Computed values

TaNb5N6 [P-6] by DFT (r2SCAN) -> ρ_calc 8.824 g/cc, average nearest-neighbor distance ⟨dNN⟩ 2.087 angstrom, lattice parameter along the a axis 5.223 angstrom, length of lattice vector c 5.811 angstrom, average distance from Ta to its 3 nearest neighbors 2.156 angstrom, average distance from Nb to its 3 nearest neighbors 2.122 angstrom
ZrNiCuAl [F-43m], +0.75% biaxial strain in the (001) plane by hybrid DFT (HSE06) -> average DOS within approximately ±0.2 eV of the Fermi level 0.284 states/eV per atom, average vF 5.074 10⁵ m/s, energy relative to the unstrained structure 0.970 meV atom⁻¹, average in-plane stress (σxx + σyy)/2 (tensile > 0) 1.443 GPa